Computed values

hexagonal cadmium selenide, under uniaxial strain of -1.5% in the [11-20] direction by DFT-PBEsol (remark: doubtful) → mean lattice thermal conductivity at 300 K 7.238 W/(m K), lattice thermal conductivity across the c axis at 300 K 6.985 W/(m K), lattice thermal conductivity along the c axis at 300 K 7.745 W/(m K), mean lattice thermal conductivity at 300 K with a single isotope of each element 7.429 W/(m K) [expt.: CdSe (hexagonal, P63mc): thermal conductivity = 6.9 W/(m K) (single crystal, along c, undoped); unstrained CdSe (hexagonal, point group 6mm, P63mc): thermal conductivity = 6.2 W/(m K) (single crystal, in the basal plane, 293 K); unstrained CdSe (wurtzite, P63mc): thermal conductivity = 0.09 W/(cm K) (300 K)]
ordered Mg$_{0.5}$Zn$_{0.5}$O in P-4m2, No. 115, (001)-plane biaxial strain: +2% by PET-OMat-S (machine-learned potential) → mean lattice thermal conductivity at 300 K 27.03 W/(m K), lattice thermal conductivity across the c axis at 300 K 30.87 W/(m K), lattice thermal conductivity along the c axis at 300 K 19.35 W/(m K), mean lattice thermal conductivity at 300 K with a single isotope of each element 28.64 W/(m K)
MgZn3S3Se in R3m by PET-OMat-S+D3(BJ) (machine-learned potential) → mean lattice thermal conductivity at 300 K 14.28 W/(m K), lattice thermal conductivity across the c axis at 300 K 14.00 W/(m K), lattice thermal conductivity along the c axis at 300 K 14.83 W/(m K), mean lattice thermal conductivity at 300 K with a single isotope of each element 14.86 W/(m K)
ordered Cd$_{0.75}$Hg$_{0.25}$S in R3m, No. 160 by DFT (r2SCAN) (remark: doubtful) → mean lattice thermal conductivity at 300 K 2.446 W/(m K), lattice thermal conductivity along the c axis at 300 K 1.342 W/(m K), mean lattice thermal conductivity at 300 K with a single isotope of each element 2.503 W/(m K)
MgHg$_4$SeTe$_4$ in Imm2, No. 44 by DFT-PBEsol (remark: doubtful: two programs disagree under PBEsol) → mean lattice thermal conductivity at 300 K 0.626 W/(m K), mean lattice thermal conductivity at 300 K with a single isotope of each element 0.629 W/(m K)
ordered Cd$_{0.25}$Hg$_{0.75}$Te in P-43m, No. 215 by DFT (r2SCAN) → mean lattice thermal conductivity at 300 K 0.878 W/(m K), mean lattice thermal conductivity at 300 K with a single isotope of each element 0.879 W/(m K)
marcasite FeS2 in Pnnm, +0.75% biaxial strain in the (001) plane by PET-OMat-S (machine-learned potential) → mean lattice thermal conductivity at 300 K 53.64 W/(m K), mean lattice thermal conductivity at 300 K with a single isotope of each element 57.95 W/(m K) [expt.: unstrained FeS2 (pyrite, Pa-3): thermal conductivity = 37.9 W/(m K) (273 K)]
zirconium germanate in I4$_1$/amd, No. 141 by DFT (r2SCAN) → mean lattice thermal conductivity at 300 K 14.52 W/(m K), lattice thermal conductivity across the c axis at 300 K 13.81 W/(m K), lattice thermal conductivity along the c axis at 300 K 15.96 W/(m K), mean lattice thermal conductivity at 300 K with a single isotope of each element 14.77 W/(m K)
Zr$_3$SnO$_8$ in P-43m, No. 215 by PET-OMat-S+D3(BJ) (machine-learned potential) → mean lattice thermal conductivity at 300 K 3.422 W/(m K), mean lattice thermal conductivity at 300 K with a single isotope of each element 3.435 W/(m K)
Ba2CuO2Br in R-3m by PET-OMAD-S (machine-learned potential) → mean lattice thermal conductivity at 300 K 3.039 W/(m K), lattice thermal conductivity across the c axis at 300 K 3.289 W/(m K), lattice thermal conductivity along the c axis at 300 K 2.539 W/(m K), mean lattice thermal conductivity at 300 K with a single isotope of each element 3.058 W/(m K)
AgIn2AsS2 in I-4m2 by DFT (r2SCAN) → mean lattice thermal conductivity at 300 K 1.936 W/(m K), lattice thermal conductivity across the c axis at 300 K 2.472 W/(m K), mean lattice thermal conductivity at 300 K with a single isotope of each element 1.940 W/(m K)
t-hafnium oxide, (001)-plane biaxial strain: -1.2% by PET-OMAD-S (machine-learned potential) → mean lattice thermal conductivity at 300 K 5.221 W/(m K), lattice thermal conductivity across the c axis at 300 K 5.617 W/(m K), lattice thermal conductivity along the c axis at 300 K 4.430 W/(m K), mean lattice thermal conductivity at 300 K with a single isotope of each element 5.227 W/(m K) [expt.: unstrained HfO2 (monoclinic, P21/c): thermal conductivity = 1.14 W/(m K); unstrained HfO2 (phase not stated): thermal conductivity = 1.14 W/(m K) (298 to 698 K), thermal conductivity = 1.7 W/(m K) (typical insulator ceramic)]
silicon in C2/m, No. 12, under 0.5 GPa pressure by PET-OMat-S (machine-learned potential) → mean lattice thermal conductivity at 300 K 57.69 W/(m K), mean lattice thermal conductivity at 300 K with a single isotope of each element 59.74 W/(m K) [expt.: Si (diamond cubic, Fd-3m) at ambient pressure: thermal conductivity = 150 W/(m K) (300 K)]
MgZn$_2$O$_3$ in I4/mmm, No. 139, under 3 GPa pressure by PET-MAD-S 1.6 (machine-learned potential) → mean lattice thermal conductivity at 300 K 16.02 W/(m K), lattice thermal conductivity across the c axis at 300 K 17.34 W/(m K), mean lattice thermal conductivity at 300 K with a single isotope of each element 16.34 W/(m K)
MgCd2C3N6 in C2/m by DFT (r2SCAN) → mean lattice thermal conductivity at 300 K 6.388 W/(m K), mean lattice thermal conductivity at 300 K with a single isotope of each element 6.435 W/(m K)
LiBeAs in P4/nmm, No. 129, (100)-plane biaxial strain: -3% by PET-OMat-S (machine-learned potential) → mean lattice thermal conductivity at 300 K 12.23 W/(m K), lattice thermal conductivity across the c axis at 300 K 14.29 W/(m K), lattice thermal conductivity along the c axis at 300 K 8.106 W/(m K), mean lattice thermal conductivity at 300 K with a single isotope of each element 12.26 W/(m K)
tetragonal lanthanum vanadate by PET-OMat-S (machine-learned potential) → mean lattice thermal conductivity at 300 K 6.330 W/(m K), lattice thermal conductivity across the c axis at 300 K 5.231 W/(m K), lattice thermal conductivity along the c axis at 300 K 8.526 W/(m K), mean lattice thermal conductivity at 300 K with a single isotope of each element 6.338 W/(m K)
trigonal RbLaS2 in #164 by PET-OMAD-S (machine-learned potential) → mean lattice thermal conductivity at 300 K 2.124 W/(m K), lattice thermal conductivity across the c axis at 300 K 2.512 W/(m K), lattice thermal conductivity along the c axis at 300 K 1.348 W/(m K), mean lattice thermal conductivity at 300 K with a single isotope of each element 2.128 W/(m K)
BeHg$_4$Se$_5$ in I-4, No. 82 by DFT (r2SCAN) (remark: doubtful) → mean lattice thermal conductivity at 300 K 0.467 W/(m K), lattice thermal conductivity along the c axis at 300 K 0.436 W/(m K), mean lattice thermal conductivity at 300 K with a single isotope of each element 0.467 W/(m K)
AlN in Fm-3m, +1.2% biaxial strain in the (001) plane by PET-OMat-S (machine-learned potential) → mean lattice thermal conductivity at 300 K 49.76 W/(m K), lattice thermal conductivity across the c axis at 300 K 48.24 W/(m K), lattice thermal conductivity along the c axis at 300 K 52.80 W/(m K), mean lattice thermal conductivity at 300 K with a single isotope of each element 49.79 W/(m K) [expt.: unstrained AlN (P63mc): thermal conductivity = 260 W/(m K) (substrate ceramic), thermal conductivity = 170 W/(m K) (packaging material), thermal conductivity = 180 W/(m K) (substrate ceramic)]
icosahedral boron arsenide (B$_6$As) by DFT-PBEsol → mean lattice thermal conductivity at 300 K 131.0 W/(m K), lattice thermal conductivity across the c axis at 300 K 140.4 W/(m K), lattice thermal conductivity along the c axis at 300 K 112.1 W/(m K), mean lattice thermal conductivity at 300 K with a single isotope of each element 141.1 W/(m K) [expt.: thermal conductivity = 1.2 W/(cm K) (single crystal, 298 K), thermal conductivity = 1.2 W/(cm K) (rhombohedral)]
cubic perovskite strontium metasilicate, under uniaxial strain of -1.6% in the [110] direction by PET-MAD-S 1.6 (machine-learned potential) → mean lattice thermal conductivity at 300 K 16.32 W/(m K), mean lattice thermal conductivity at 300 K with a single isotope of each element 16.42 W/(m K)
CsK$_2$Nb$_3$O$_9$ in P3m1, No. 156 by DFT (r2SCAN) → mean lattice thermal conductivity at 300 K 4.657 W/(m K), lattice thermal conductivity across the c axis at 300 K 5.064 W/(m K), lattice thermal conductivity along the c axis at 300 K 3.842 W/(m K), mean lattice thermal conductivity at 300 K with a single isotope of each element 4.666 W/(m K)
antifluorite sodium selenide in Fm-3m, No. 225 by DFT-PBEsol → mean lattice thermal conductivity at 300 K 4.545 W/(m K), mean lattice thermal conductivity at 300 K with a single isotope of each element 4.596 W/(m K)
Ba$_2$Ca$_2$Sb$_2$O in I4/mmm, No. 139 by PET-OMAD-S (machine-learned potential) → mean lattice thermal conductivity at 300 K 2.563 W/(m K), lattice thermal conductivity across the c axis at 300 K 3.172 W/(m K), lattice thermal conductivity along the c axis at 300 K 1.345 W/(m K), mean lattice thermal conductivity at 300 K with a single isotope of each element 2.576 W/(m K)
InAl3P4 in P3m1 by PET-OMat-S (machine-learned potential) → mean lattice thermal conductivity at 300 K 32.11 W/(m K), lattice thermal conductivity across the c axis at 300 K 40.26 W/(m K), lattice thermal conductivity along the c axis at 300 K 15.81 W/(m K), mean lattice thermal conductivity at 300 K with a single isotope of each element 32.17 W/(m K)
CdHgS2 in P-4m2 by DFT (r2SCAN) (remark: doubtful: two programs disagree under PBEsol) → mean lattice thermal conductivity at 300 K 1.515 W/(m K), lattice thermal conductivity across the c axis at 300 K 1.719 W/(m K), mean lattice thermal conductivity at 300 K with a single isotope of each element 1.531 W/(m K)
Zn$_3$S$_2$Se in P31m, No. 157 by PET-OMat-S (machine-learned potential) → mean lattice thermal conductivity at 300 K 13.98 W/(m K), lattice thermal conductivity across the c axis at 300 K 14.14 W/(m K), lattice thermal conductivity along the c axis at 300 K 13.64 W/(m K), mean lattice thermal conductivity at 300 K with a single isotope of each element 14.59 W/(m K)
CsZnSb in R3m by DFT (r2SCAN) → mean lattice thermal conductivity at 300 K 1.690 W/(m K), lattice thermal conductivity across the c axis at 300 K 2.062 W/(m K), lattice thermal conductivity along the c axis at 300 K 0.946 W/(m K), mean lattice thermal conductivity at 300 K with a single isotope of each element 1.720 W/(m K)
Li$_4$SrP$_2$ in R-3m, No. 166 by PET-OMAD-S (machine-learned potential) → mean lattice thermal conductivity at 300 K 3.598 W/(m K), lattice thermal conductivity across the c axis at 300 K 3.941 W/(m K), lattice thermal conductivity along the c axis at 300 K 2.912 W/(m K), mean lattice thermal conductivity at 300 K with a single isotope of each element 3.649 W/(m K)
BeCdO$_2$ in I-42d, No. 122, under 4.5 GPa pressure by PET-MAD-S 1.6 (machine-learned potential) → mean lattice thermal conductivity at 300 K 8.145 W/(m K), lattice thermal conductivity across the c axis at 300 K 8.874 W/(m K), lattice thermal conductivity along the c axis at 300 K 6.685 W/(m K), mean lattice thermal conductivity at 300 K with a single isotope of each element 8.306 W/(m K)
GaAl$_2$P$_2$As in I-4m2, No. 119, under uniaxial strain of +1.5% in the [110] direction by PET-MAD-S 1.6 (machine-learned potential) → mean lattice thermal conductivity at 300 K 42.83 W/(m K), lattice thermal conductivity across the c axis at 300 K 49.35 W/(m K), mean lattice thermal conductivity at 300 K with a single isotope of each element 43.92 W/(m K)